{"formula": "Bi2OSe2", "sg": "#129", "xc": "r2SCAN+rVV10", "ρ [g/cm3]": 8.24, "energy relative to the most stable decomposition products [meV/atom]": 32, "energy of cohesion [eV atom⁻¹]": 3.41}
{"formula": "NaCdBi", "sg": "Pnma", "xc": "r2SCAN+rVV10", "ρ [g/cm3]": 6.78, "energy relative to the most stable decomposition products [meV/atom]": 14, "energy of cohesion [eV atom⁻¹]": 1.99, "N(EF) [per eV per atom]": 0.03}
{"formula": "ZrNF", "sg": "Pmmn", "xc": "optB86b-vdW", "ρ [g/cm3]": 5.30, "energy relative to the most stable decomposition products [meV/atom]": 80}
{"formula": "Mo3Zn2N", "sg": "#213", "xc": "r2SCAN+rVV10", "ρ [g/cm3]": 9.31, "energy relative to the most stable decomposition products [meV/atom]": 35, "energy of cohesion [eV atom⁻¹]": 4.57, "N(EF) [per eV per atom]": 0.53}
{"formula": "YGa3N4", "sg": "#8", "xc": "r2SCAN+rVV10", "ρ [g/cm3]": 5.70, "energy relative to the most stable decomposition products [meV/atom]": 229, "energy of cohesion [eV atom⁻¹]": 4.89}
{"formula": "Zn2ScSbO6", "sg": "R3", "xc": "DFT (r2SCAN)", "ρ [g/cm3]": 5.89, "energy relative to the most stable decomposition products [meV/atom]": 8, "energy of cohesion [eV atom⁻¹]": 4.84}
{"formula": "hexagonal Mn5Si3", "sg": "#193", "observed": "density = 6.02 g/cm³ (hexagonal, theoretical density)", "xc": "DFT (r2SCAN)", "ρ [g/cm3]": 5.89, "energy relative to the most stable decomposition products [meV/atom]": -60, "energy of cohesion [eV atom⁻¹]": 4.15, "N(EF) [per eV per atom]": 0.35}
{"formula": "Mg4TiN4", "sg": "P-1", "xc": "DFT (r2SCAN)", "ρ [g/cm3]": 3.13, "energy relative to the most stable decomposition products [meV/atom]": 34, "energy of cohesion [eV atom⁻¹]": 4.58}
{"formula": "AgIn7Nb8F48", "sg": "R-3", "xc": "DFT (r2SCAN)", "ρ [g/cm3]": 3.55, "energy relative to the most stable decomposition products [meV/atom]": 33, "energy of cohesion [eV atom⁻¹]": 4.73}
{"formula": "wurtz-stannite Cu2HgSiSe4", "observed": "density = 6.248 g/cm³ (wurtz-stannite, 300 K, X-ray)", "xc": "DFT (r2SCAN)", "ρ [g/cm3]": 6.19, "energy relative to the most stable decomposition products [meV/atom]": -3, "energy of cohesion [eV atom⁻¹]": 3.23}
{"formula": "TlSc4Se3", "sg": "#65", "xc": "DFT (r2SCAN)", "ρ [g/cm3]": 5.95, "energy relative to the most stable decomposition products [meV/atom]": 50, "energy of cohesion [eV atom⁻¹]": 4.64, "N(EF) [per eV per atom]": 0.49}
{"formula": "ScMg2Cu", "sg": "#63", "xc": "DFT (r2SCAN)", "ρ [g/cm3]": 3.32, "energy relative to the most stable decomposition products [meV/atom]": 36, "energy of cohesion [eV atom⁻¹]": 2.94, "N(EF) [per eV per atom]": 0.66}